* cubic CsCdCl3 in Pm-3m, +1.5% biaxial strain in the (001) plane: DFT (r2SCAN) lowest Γ-point phonon frequency excluding acoustic modes (imaginary reported as negative) 49.93 cm⁻¹